VASP (PBEsol with hybrid band edges) predicts that the 4H polytype of SiC containing 10^20 Al dopant atoms/cm³ after growth at 1500 °C with anion share 1 has a log₁₀(p/cm⁻³) of 17.29, a base-10 logarithm of the compensating charge per cubic centimeter of 18.07 and a dopant supersaturation of 0.426 eV. Our DFT code (r2SCAN) predicts that GaAs doped to 10^18.45 cm⁻³ with zinc, grown at 600 °C in 10^−1 bar of hydrogen with the anion chemical potential a fraction 0.6 of the way from the anion-poor to the anion-rich limit, and subsequently annealed at 550 °C has a log₁₀(p/cm⁻³) of 18.45 and a dopant supersaturation of -0.757 eV. VASP (PBEsol) predicts that BAs with dopant densities of 10^18 cm⁻³ for Be and 10^16 cm⁻³ for O after growth at 900 °C with anion share 1 has a log₁₀(p/cm⁻³) of 17.86 and a dopant supersaturation of 2.34 eV. VASP (PBEsol with hybrid band edges) predicts that BAs with 40% BP, doped with 10^17.3 cm⁻³ Be, grown at 900 °C with anion share 0.5 and 10^−1 bar of hydrogen, annealed at 700 °C has a log₁₀(p/cm⁻³) of 17.22 and a dopant supersaturation of -0.694 eV. VASP (PBEsol with hybrid band edges) gives BP doped to 10^18.82 cm⁻³ with beryllium, grown at 1100 °C in 10^−1 bar of hydrogen with the anion chemical potential a fraction 0.5 of the way from the anion-poor to the anion-rich limit, and subsequently annealed at 700 °C a log₁₀(p/cm⁻³) of 18.55, a base-10 logarithm of the compensating charge per cubic centimeter of 14.33, a log10 of the solubility limit in cm⁻³ of 18.90 and a dopant supersaturation of -0.0449 eV. VASP (PBEsol with hybrid band edges) predicts that Ga-doped Ge (10^20.28 cm⁻³) grown at 870 °C has a log₁₀(p/cm⁻³) of 20.28, an E_A − E_V of 0.00817 eV, a base-10 logarithm of the compensating charge per cubic centimeter of 14.28, a log10 of the solubility limit in cm⁻³ of 20.65 and a dopant supersaturation of -0.272 eV. HSE (33% exact exchange) defect energies in mass action gives carbon-doped GaP with a dopant concentration of 10^18.1 cm⁻³, annealed at 500 °C after growth at 1000 °C, an anion share of 0 and a hydrogen pressure of 10^−2 bar a log₁₀(p/cm⁻³) of 17.96. VASP (PBEsol) gives tantalum-doped WS2 with a dopant concentration of 10^20.65 cm⁻³, grown at 1100 °C and anion share 0.8 a log₁₀(p/cm⁻³) of 20.65, a log10 of the solubility limit in cm⁻³ of 20.97 and a dopant supersaturation of -0.267 eV. VASP (PBEsol with hybrid band edges) gives ZnTe doped to 10^17.25 cm⁻³ with phosphorus, grown at 930 °C in 10^0 bar of hydrogen with the anion chemical potential a fraction 0.6 of the way from the anion-poor to the anion-rich limit, and subsequently annealed at 400 °C a log₁₀(p/cm⁻³) of 17.43, an E_A − E_V of 0.0447 eV, a base-10 logarithm of the compensating charge per cubic centimeter of 13.73 and a dopant supersaturation of -0.713 eV. VASP (PBEsol with hybrid band edges) predicts that SnS, doped with 10^17 cm⁻³ Ag, grown at 300 °C with anion share 1 has a log₁₀(p/cm⁻³) of 18.30 and a dopant supersaturation of -0.167 eV. VASP (PBEsol) gives Al-doped Si (10^19.83 cm⁻³) grown at 900 °C a log₁₀(p/cm⁻³) of 19.83, an E_A − E_V of 0.0310 eV, a log10 of the solubility limit in cm⁻³ of 18.96 and a dopant supersaturation of 0.231 eV. VASP (PBEsol) predicts that niobium-doped MoSe2 with a dopant concentration of 10^20.7 cm⁻³, grown at 1100 °C and anion share 0.65 has a log₁₀(p/cm⁻³) of 20.70, an E_A − E_V of 0.0840 eV, a log10 of the solubility limit in cm⁻³ of 21.17 and a dopant supersaturation of -0.343 eV. Our DFT code (r2SCAN) gives niobium-doped MoS2 with a dopant concentration of 10^20.5 cm⁻³, grown at 1100 °C and anion share 0.3 a log₁₀(p/cm⁻³) of 20.50 and a dopant supersaturation of -0.0349 eV. VASP (PBEsol with hybrid band edges) gives lithium-doped CuI with a dopant concentration of 10^15 cm⁻³, grown at 290 °C and anion share 1 a log₁₀(p/cm⁻³) of 19.31, an E_A − E_V of 0.150 eV, a base-10 logarithm of the compensating charge per cubic centimeter of 17.29, a log10 of the solubility limit in cm⁻³ of 21.35 and a dopant supersaturation of -0.709 eV. Our DFT code (r2SCAN) gives GaAs:Be (30% GaP, [Be] = 10^16.87 cm⁻³, growth temperature 720 °C, anion share 0.4) a log₁₀(p/cm⁻³) of 16.85, a log10 of the solubility limit in cm⁻³ of 20.21 and a dopant supersaturation of -1.15 eV. Our DFT code (r2SCAN) predicts that GaAs, doped with 10^18.24 cm⁻³ Zn, grown at 420 °C with anion share 0.6 has a log₁₀(p/cm⁻³) of 18.22 and a dopant supersaturation of -0.574 eV.